Simulation summary

crystal  symmetry  case  theory  remark  result  experiment
TiNbSi4  F222  Mn substituting for Ti, 1 in 6  DFT (r2SCAN)  doubtful  substitution energy 1.87 eV  -
hexagonal Na3Sb(0001) surface  -  9.5 Å film  DFT (PBEsol)  -  theoretical band gap 0.61 eV  bulk Na3Sb (α, P63/mmc): band gap 1.1 eV
MoSSe3W  No. 156  neutral W vacancy (VW), under -2% of biaxial strain in the (0001) plane, 24-atom cell  PBEsol0  doubtful: the moment doesn't fit the electron count, so bands are partly filled on this k-mesh  net spin moment of the cell 1.5 μB; largest spin moment on one atom 0.144 μB  -
BaCa2NSb  P4/mmm  -  SCAN  -  elastic constant C33 89.94 GPa; elastic constant C44 26.24 GPa; Poisson's ratio (Hill average) 0.191  -
B6MnTi2  No. 166  -  DFT (PBE)  -  volume 8.3 Å³/atom  -
CoMg3O5Zn  No. 44  -  DFT (PBE)  -  volume 9.7 Å³/atom  -
CdO6Ti2Zn  No. 146  -  DFT (PBE)  doubtful  hole mass (harmonic mean over directions) 1.747 m_e  -
PtS3SeSn  No. 6  vanadium-on-Sn substitution, 1 in 4  PBE+D3(BJ)  -  lattice constant a 5.219 Å; lattice constant b 3.662 Å; lattice constant c 6.282 Å; mean distance from the doped site to its 6 nearest neighbours 2.433 Å; change in volume per atom -3.845 %  -
Ge2Se3Sn(010) surface  No. 8  8.0 Å film  DFT (PBEsol)  -  mean distance to the nearest neighbour 2.612 Å; distance between the film's outermost nuclei 6.038 Å; shortest distance between two atoms 2.557 Å  -
MgCu2-type Ni2Sc  -  Cu-on-Ni substitution (CuNi), 25% Cu  DFT (PBE)  -  lattice constant a 6.974 Å; mean distance from the doped site to its 6 nearest neighbours 2.447 Å; change in volume per atom 2.401 %  -
CaMgSi  No. 187  -  DFT (PBE)  -  density of states within about 0.2 eV of the Fermi level 0.487 states/eV per atom; mean Fermi velocity 5.823 10⁵ m/s  -
Al2AsGaInSb3  No. 6  -  PET-OMat-S (machine-learned potential)  -  longitudinal speed of sound in a polycrystal 4.206 km/s; transverse speed of sound in a polycrystal 2.382 km/s; elastic Debye temperature 253.8 K  -
ordered In0.8Ga0.2Sb(100) surface  No. 119  4.6 Å film  DFT (r2SCAN)  -  theoretical smallest direct gap 0.989 eV  bulk In0.8Ga0.2Sb (alloy, F-43m): band gap 0.23 eV (polycrystal, 300 K, electrical and optical)
C2SiW  No. 156  -  WC  -  formation energy 0.20 eV/atom  -
C40 MoSi2(0001) surface  -  13.1 Å film  PET-OMAD-S (machine-learned potential)  -  surface energy 1.88 J/m2  -
Se2W  No. 194  neutral Se vacancy (VSe), under -4.5% of biaxial strain in the (0001) plane, 24-atom cell  PBE+D3(BJ)  -  mean outward shift of the defect site's first shell of neighbours -0.070 Å; largest shift of a host atom 0.092 Å  -
In2TeSe  R3m  -  PET-OMAD-S+D3(BJ) (machine-learned potential)  -  bulk modulus 30 GPa  -
ordered Hf0.5Ti0.5N(110) surface  No. 123  8.8 Å film  DFT (r2SCAN)  -  work function 2.14 eV  -
Au2Cs3CuN6Zr3  No. 21  -  DFT (PBEsol)  -  mean distance from Au to its 4 nearest neighbours 2.262 Å  -
Hf2NbN3  Immm  -  DFT (PBEsol)  -  volume 11.1 Å³/atom  -
MoReS4  No. 6  -  PBE+D3(BJ)  -  density of states within about 0.2 eV of the Fermi level 0.467 states/eV per atom  -
Au2InGa2  P63/mmc  (0001) surface, 13.2 Å film  DFT (PBE)  doubtful  density of states within about 0.2 eV of the Fermi level 0.430 states/eV per atom  -
MoSeTe  No. 12  2D sheet, 2 layers  DFT-LDA  -  ionization potential 5.00 eV  -
CuFe3Y6  No. 147  -  DFT (PBE)  -  density of states within about 0.4 eV of the Fermi level 1.118 states/eV per atom; spin polarisation near the Fermi level -30.51 %; largest spin moment on one atom 0.878 μB  -
AgLi3  No. 225  -  DFT (r2SCAN)  -  density of states within about 0.4 eV of the Fermi level 0.326 states/eV per atom  -
ordered W0.5Mo0.5O3  No. 6  -  rev-vdW-DF2  -  volume 12.7 Å³/atom  -
ordered W0.25Mo0.75N  No. 164  -  DFT (PBEsol)  -  density of states within about 0.4 eV of the Fermi level 0.404 states/eV per atom  -
Bi2Te3  No. 166  2D sheet, 2 layers  PBE+D3(BJ)  -  mean distance to the nearest neighbour 3.093 Å; height between the outermost atoms 17.72 Å; mean spacing of the layers 10.17 Å  -
CLi2O3  No. 11  -  DFT (PBEsol)  -  electron effective mass 1.62 m_e  -
Al5As2PSb2  No. 8  -  PET-MAD-S 1.6 (machine-learned potential)  -  volume 24.9 Å³/atom  -
BFe(001) surface  No. 63  8.9 Å film  DFT (r2SCAN)  -  density of states within about 0.2 eV of the Fermi level 0.563 states/eV per atom; spin polarisation near the Fermi level -53.32 %; largest spin moment on one atom 2.090 μB  -
ordered Si0.5Ge0.5  No. 8  -  DFT (PBE)  -  theoretical widest gap near the Fermi level 0.324 eV; theoretical gap between filled and empty levels 0.324 eV  Si0.5Ge0.5 (alloy, amorphous): optical gap 1.43 eV (film, hydrogenated a-Si,Ge:H, about 50 at.% Ge, magnetron sputtered, Tauc plot)